Simulation summary

crystal & symmetry & system & theory & strain normal to the (0001) plane [%] \\
\hline
Bi$_{2}$Cd$_{2}$AuAg & R3m & -0.5% biaxial strain in the (0001) plane & PBE & 0.679 \\